DFT results

Crystal & Space group & Functional & Result \\
\hline
tetragonal Fe1 Ir2 Ti1 & No. 123 & r2SCAN & Ti 3d partial density of states at the Fermi level per eV per Ti atom 0.68; Fe 3d partial density of states at the Fermi level per eV per Fe atom 1.14; Ir 5d partial density of states at the Fermi level per eV per Ir atom 0.34 \\
hexagonal Nb4 Pd1 S8 & No. 194 & r2SCAN & real part of the dielectric constant at a wavelength of 633 nm 10; imaginary relative permittivity (2nk) at 633 nm 4.2 \\
monoclinic As1 Fe2 Mg1 O4 & No. 15 & HSE06 & maximum absolute site-projected moment within Fe spheres 3.37 Bohr magnetons \\
cubic Br3 La3 Si1 & No. 214 & r2SCAN+rVV10 & absorption cross section per unit volume of a small sphere in water from 400 to 700 nm 15 μm²/μm³; absorption cross section per unit volume of a small sphere in water from 700 to 1350 nm 17 μm²/μm³ \\